Calculated properties

According to optB88-vdW, tetragonal Mn-Ag compound MnAg8 in I4/mmm, no. 139 (remark: not the ground state) has a mean density of states in a window of roughly ±0.2 eV centred on EF of 0.426 states/eV per atom, a spin polarization near the Fermi level of -35.11 % and a largest atomic spin magnetic moment of 4.006 μ_B.
At the OFR2 level, hexagonal molybdenum gallium boride MoGaB4 in P6/mmm, no. 191 (remark: doubtful: it relaxed to a cell whose proportions differ from the given one's by over 8%) shows a mean density of states in a window of roughly ±0.2 eV centred on EF of 0.286 states/eV per atom.
At the vdW-DF2 level, hexagonal Mg-Ru-Sn compound Mg2RuSn in P63/mmc, no. 194 (lattice parameters set to Mg2RuGa values) shows a mean density of states in a window of roughly ±0.2 eV centred on EF of 0.608 states/eV per atom.
According to r2SCAN meta-GGA, WCo in Pmma has a mean density of states in a window of roughly ±0.2 eV centred on EF of 0.814 states/eV per atom and an average vF of 3.994 10⁵ m/s.
According to GGA-PBEsol, monoclinic copper platinum germanide CuPt7Ge2 in Cm, no. 8 (remark: doubtful) has a mean density of states in a window of roughly ±0.2 eV centred on EF of 0.506 states/eV per atom.
According to MS2, hexagonal zirconium gold phosphide Zr6AuP2 in P-62m, no. 189 has a mean density of states in a window of roughly ±0.2 eV centred on EF of 0.720 states/eV per atom.
According to WC, Y3RuZn2 in P4/mmm has a mean density of states in a window of roughly ±0.2 eV centred on EF of 0.831 states/eV per atom.
At the optB86b-vdW level, tetragonal Ba-Mn-Sn compound BaMn2Sn2 in I4/mmm, no. 139 (+2.25% shear deformation between [100] and [001]) shows a mean density of states in a window of roughly ±0.2 eV centred on EF of 0.389 states/eV per atom and a largest atomic spin magnetic moment of 3.691 μ_B.
At the r2SCAN meta-GGA level, monoclinic Ga4PSb3 in Cm, no. 8 shows a mean density of states in a window of roughly ±0.2 eV centred on EF of 0.017 states/eV per atom.
According to AM05, YMn2Cd in R3m (remark: doubtful: a missing or small moment may come from starting with too little spin, or none) has a mean density of states in a window of roughly ±0.2 eV centred on EF of 0.989 states/eV per atom, an average vF of 2.164 10⁵ m/s and a largest atomic spin magnetic moment of 0.000 μ_B.
At the DFT-LDA level, rhombohedral platinum zirconium fluoride PtZrF6 in R-3, no. 148 shows a mean density of states in a window of roughly ±0.2 eV centred on EF of 0.885 states/eV per atom.
At the DFT-LDA level, orthorhombic La-Zr compound LaZr3 in Pmm2, no. 25 shows a mean density of states in a window of roughly ±0.2 eV centred on EF of 1.323 states/eV per atom and an average vF of 2.730 10⁵ m/s.
At the DFT-LDA level, monoclinic PtNb2S4Se2 in C2/m, no. 12 shows a mean density of states in a window of roughly ±0.2 eV centred on EF of 0.191 states/eV per atom.
At the GGA-PBEsol level, TiNb2 in I4/mmm shows a mean density of states in a window of roughly ±0.2 eV centred on EF of 1.765 states/eV per atom, an average vF of 3.272 10⁵ m/s, a directionally averaged bare plasma frequency of 6.314 eV, an ab-plane unscreened plasma frequency of 6.809 eV, a bare c-axis plasma frequency ωp,c of 5.183 eV and a directionally averaged resistivity–mean free path product of 4.929 10⁻¹⁶ Ω m².
At the r2SCAN meta-GGA level, orthorhombic Sr2YScAg4Zn2 in C222, no. 21 shows a mean density of states in a window of roughly ±0.2 eV centred on EF of 0.836 states/eV per atom.
At the HSE06 hybrid DFT level, Nb3Rh in Pm-3n (+0.75% biaxial strain in the (001) plane) shows a mean density of states in a window of roughly ±0.2 eV centred on EF of 0.391 states/eV per atom, an E(ε) − E(0) of 2.836 meV/atom and an average in-plane normal stress (+ tensile, − compressive) of 3.522 GPa.